Calculated properties

crystal, space group, case, theory, remark, result
amorphous SiO₂ with 4.1 OH/nm², -, "band of the rock of CH3 bonded to Si (mixed with the motion of the slab's own bonds; antisymmetric Si-C stretch of CH3 bonded to Si; the 3rd highest in wavenumber of 3 such; one mode per cell) at the reacting site after the step O-H* + O-SiMe2(NMe2)* → (O)2SiMe2* + HNMe2 (earlier: SiMe2(NMe2)2 binds at O-H and loses NMe2 as HNMe2), 1.5 nm² cell", PBEsol, "such values missed their lab check in r2SCAN+rVV10; one small patch, and a learned potential made the glass; the product may have lower forms; less sure, as it couples to atoms that were held", ν̃_harm 666 cm⁻¹
amorphous oxide with a metal composition of In:Ga:Zn = 4:1:1, -, "Ga atom (bonded to 4 O at 1.80 to 1.90 Å), defect-free, quenched sample 4", r²SCAN, such values missed their lab check; a learned potential made the glass, ⁷¹Ga quadrupolar coupling constant C_Q -18.9 MHz; quadrupole asymmetry parameter η 0.34
"OH-terminated m-HfO₂(-111) (terminal OH: 2.3 nm⁻², bridging OH: 2.3 nm⁻²)", -, "C atom (in C5H9O2; bonded to 2 O and C) of reacted tBuCOOH (split into C5H9O2 (on Hf) and H (on O)), coverage 0.76 per nm²", r2SCAN ΔSCF on r2SCAN+rVV10 geometries, not checked against measurements; other products may be lower, initial-state part of the C 1s shift (relative to C bonded to 2 O and C in gaseous tBuCOOH) 0.70 eV
surface step CHNH(ads) → HCN(ads) + H(ads) on CsCl-structured RuSi(110) with mixed Ru/Si termination, -, -, harmonic transition-state theory on optB88-vdW//rev-vdW-DF2, the same calculation in rev-vdW-DF2 missed its lab check on barriers, "decadic logarithm of the forward rate coefficient in s⁻¹ at 200 °C -1.1; decadic logarithm of the forward rate coefficient in s⁻¹ at 300 °C 1.4; decadic logarithm of the forward rate coefficient in s⁻¹ at 400 °C 3.1; log10 of the reverse rate constant in s⁻¹ at 300 °C, per site at unit coverages 3.3"
amorphous In-Zn oxide (In:Zn = 1:5), -, hydroxyl's H at interstitial H (charge -1; with two electrons trapped on metals), HSE06 on r2SCAN geometries, "such values missed their lab check, which had only other elements; a learned potential made the glass; most sites may ionize in a larger cell; some sites include a lasting rearrangement of the glass; most sites are probably less stable than at charge +1", "mean magnitude of the ²H quadrupolar coupling constant C_Q over 8 sites 0.223 MHz; smallest absolute ²H quadrupole coupling constant C_Q among 8 sites 0.145 MHz; highest absolute value of C_Q(²H) across 8 sites 0.302 MHz; ²H C_Q magnitude std. dev. (1σ, 8 sites) 0.061 MHz; arithmetic mean of the ²H C_Q magnitudes at the 3 sites where the O carrying the H is bound to 1 In and 2 Zn 0.231 MHz; size of the quadrupole coupling C_Q of ²H (mean over the 3 sites where its O is bonded to 3 Zn) 0.196 MHz"
ThCr2Si2-type YIr₂Si₂, -, "(101) top surface, current along [010], single crystal with fully diffuse surfaces", r2SCAN + a Boltzmann size-effect model, not checked against measurements; its bulk resistivity comes from a calculation that missed its lab check, square-wire resistivity at 295 K and 5 nm linewidth 74.7 uOhm cm; square-wire resistivity at 295 K and 10 nm linewidth 50.0 uOhm cm; square-wire resistivity at 295 K and 20 nm linewidth 37.1 uOhm cm
"disordered RuO2 layer on Ru(0001), with 3.8 OH per nm² (a model of ruthenium's native oxide)", -, "reaction Ru(tmm)(CO)3 → Ru(tmm)(CO)2* + CO (Ru(tmm)(CO)3 = tricarbonyl(trimethylenemethane)ruthenium) at a full inhibitor layer of aniline (bound by aniline + OH* → C6H6N* + H2O; 3.8 per nm²), 1.57 nm² cell", r2SCAN+rVV10, "not checked against measurements; from a constrained structure, not a true saddle; one patch of a glass that a learned potential made", "ETS − E(separated reactants) 3.12 eV; activation barrier from the adsorbed state 3.65 eV; ΔETS, inhibited minus uninhibited surface, each at its best site 2.80 eV"
cubic CoSi₂ (cobalt silicide), Fm-3m, "freestanding 0.75-nm-thick (110)-oriented thin film, 4 atomic layers, with 5 H atoms/nm² adsorbed in an ordered layer on the top face, 300 K, current along [1-10]", PBEsol on rescaled r2SCAN geometries, not checked against measurements, ballistic-limit G/W 6.56 G₀/nm; ballistic conductance per unit area 0.676 ×10¹⁵ S/m²; Sharvin conductance per unit area relative to the bulk value 0.841; conductivity normalised by its bulk value at the same constant τ 0.475; ballistic conductance relative to the clean film along the same crystal direction 0.898
monoclinic InAl₇N₈ (indium aluminum nitride), Cm, "Cl interstitial, an ordered alloy", HSE06, a lower state may be missing; not converged with the cell's size; a charge may not be stable; the host's gap may be too narrow; this method missed its lab check, charge-state transition level (1+/0) referenced to the VBM 3.05 eV; charge-state transition level (1+/0) under the CBM 1.50 eV; charge-state transition level (0/1-) referenced to the VBM 3.15 eV; charge-state transition level (0/1-) under the CBM 1.40 eV
the gas-phase silylation Ru(C2H5)Cp(CO)2 + SiH4 → Ru(C2H5)(SiH3)(CO)2 + CpH, -, -, r2SCAN-D4//ωB97X-D3(BJ), not checked against measurements, "enthalpy of activation at 298 K (singlet pathway, from separated reactants) 165.7 kJ mol⁻¹"
β-Si3N4, P63/m, "Bi on Si's site, net spin 0 μB at charge -1 and 1 μB at charge -2", r²SCAN, it has rearranged away from the named sites; this method missed its lab check, charge-state transition level (1-/2-) referenced to the VBM 4.16 eV; charge-state transition level (1-/2-) under the CBM 0.83 eV
the gas-phase ion-pair formation e⁻ + AlMe2(NMe2) → AlMe(NMe2)⁺ + CH3⁻ + e⁻, -, -, CCSD(T)//ωB97X-D3(BJ), not checked against measurements, thermochemical reaction threshold ΔE(0 K) 9.78 eV
interstitial H near the interface of SiO2 on the polar faces of 4H-SiC, -, "1.2 Å into the amorphous SiO2 from interface 1, the Si face, (0001), of 4H-SiC against SiO2, bonded to 1 C at charge +2, bonded to 1 Si at charge -1", r²SCAN, one site in one model; the same calculation in HSE06 missed its lab check, +1/0 CTL referenced to the 4H-SiC VBM 1.19 eV
PF₃(a) → PF₂(a) + F(a) on the Rh(211) facet, -, -, harmonic transition-state theory on optB88-vdW//rev-vdW-DF2, the same calculation in rev-vdW-DF2 missed its lab check on barriers, "decadic logarithm of the forward rate coefficient in s⁻¹ at 200 °C 5.5; decadic logarithm of the forward rate coefficient in s⁻¹ at 300 °C 6.7; decadic logarithm of the forward rate coefficient in s⁻¹ at 400 °C 7.6; log10 of the reverse rate constant in s⁻¹ at 300 °C, per site at unit coverages 5.4; base-10 logarithm of the reactive sticking coefficient at 300 °C 0.0"
rock-salt YTe, -, r2SCAN structure, PBEsol + Boltzmann transport with a constant mean free path, "not checked against measurements; without dispersion, so weakly bound layers or chains may lie too far apart; the lattice has imaginary phonons at 295 K in one or more functionals", "transverse orbital magnetoresistance Δρ/ρ at Bλ = 100 T nm (averaged over three axes) 0.87 %; transverse orbital magnetoresistance Δρ/ρ at Bλ = 1000 T nm (averaged over three axes) 14 %; orbital Δρ/ρ (B ∥ I, three-axis average, Bℓ = 100 T nm) 0.50 %; orbital Δρ/ρ (B ∥ I, three-axis average, Bℓ = 1000 T nm) 3.2 %"
amorphous oxide of In and Ga in the atomic ratio 3:1, -, "O atom (bonded to 4 In; 3.56 Å from the defect) at an O vacancy (charge +2; the missing O was bonded to 3 In; nearest metals In at 2.2 Å, In at 2.3 Å, In at 2.3 Å, In at 3.6 Å and In at 3.6 Å)", r²SCAN, such values missed their lab check; a learned potential made the glass, C_Q(¹⁷O) -2.71 MHz; quadrupole asymmetry parameter η 0.31
"freestanding ZrO₂ membrane with (111) faces and 5 cation layers, derived from the polar oIII polymorph (Pca2_1)", -, "polar axis c, with 3 H2O taken up on each face and 1 × (H⁺ taken off on the positive face and H⁺ added on the negative face) per 46 Å² cell", LDA on r2SCAN+rVV10 geometries, not checked against measurements; sensitive to the arrangement of H, E_vac(P+ face) − E_vac(P− face) -0.46 eV
"cubic SiC (3C, F-43m) doped with 7.6×10²⁰ cm⁻³ Sn (1.56% of the C sites)", -, "periodic array of neutral dopants, at the undoped r2SCAN lattice, no spin-orbit coupling", HSE06 on r2SCAN geometries, not checked against measurements, computed mean energy of the second-lowest Sn p level in the gap (above the valence band edge) 1.10 eV; computed bottom of the second-lowest Sn p level in the gap (above the valence band edge) 1.00 eV; computed top of the second-lowest Sn p level in the gap (above the valence band edge) 1.22 eV; filling of the second-lowest Sn p level in the gap 100 %; share on Sn of the second-lowest Sn p level in the gap 32 %
a-Ga₂O₃, -, "O atom (bonded to 3 Ga; to 4 Ga without the defect; 2.62 Å from the defect) at interstitial H (charge -1; as H on metal; nearest metals Ga at 1.6 Å, Ga at 2.3 Å, Ga at 2.6 Å, Ga at 2.7 Å and Ga at 3.1 Å)", LAK on r2SCAN geometries, such values missed their lab check; a learned potential made the glass; usually not the lowest form at this charge; includes a lasting rearrangement of the glass, C_Q(¹⁷O) 4.37 MHz
"N2H4 adsorbed on W(110), with half a layer of O in threefold hollows (2×1)", -, "coverage 0.88 per nm², intact", rev-vdW-DF2, not checked against measurements, "adsorption energy, defined as E(adsorbate/surface) − E(surface) − E(free adsorbate) -1.54 eV"
"dissociative electron ionisation of an isolated CF₃COF molecule into CF₃⁺, neutral FCO and 2 outgoing electrons", -, parent molecule: trifluoroacetyl fluoride, PBE0-D3(BJ)//ωB97X-D3(BJ), -, thermochemical reaction threshold ΔE(0 K) 12.77 eV
gas-phase reaction TaCl5(thf) → TaCl5 + THF, -, thf: tetrahydrofuran, ωB97M(2)//PBE0-D3(BJ), not checked against measurements, "bond dissociation enthalpy, ΔH_298 110.3 kJ mol⁻¹"
Cl-for-Al substitution at the coincidence-site-lattice interface of NiAl(110) with O-terminated α-quartz SiO₂(0001), -, "one solute atom per 1.74 nm², matched at 15:8 surface cells, rotated by 30°, SiO2 strained by 2.9% and 0.8%", RPBE, "the same calculation in r2SCAN missed its lab check; an idealized interface, with no sites tried inside the SiO2; the partner has distorted; a lower, rearranged form isn't counted; the conductor would break within itself first; the fracture surfaces are metastable; the bare oxygen-rich face may have a lower form", "solute-induced change in the work of separation per solute atom in the Rice-Wang model, solute on the NiAl side after fracture (negative = embrittling) -2.38 eV"
4H-SiC, P63mc, "Mn on Si's site, 4H polytype, charge -1, spin 2, on the quasi-cubic site of Si, about Cs symmetry, nucleus: Si with 4 C at 1.85 to 1.90 Å, 3.12 Å from the atom with the most spin, mean of 2 alike", r2SCAN on HSE06 geometries, the isotropic part lacks core polarization, ²⁹Si isotropic hf coupling (Axx + Ayy + Azz)/3 -10.2 MHz; b(²⁹Si) (A∥ = a + 2b) -0.68 MHz